Simulation summary

PBEsol predicts that BaZn3 (space group P4/mmm) has a Debye characteristic temperature from elastic data of 136.9 K. r2SCAN predicts that Rh4Ni (space group I4/m) (at p = 5 GPa) (remark: without LO-TO splitting) has a highest Γ-point phonon frequency of 242 cm^-1. rVV10 predicts that Hf2SnPtSe8 (space group P2/m) has an E_form of -0.73 eV/atom. PET-MAD-S 1.6 (machine-learned potential) gives Zr2S (space group Cmcm) a volume per atom of 20.5 Å³ per atom.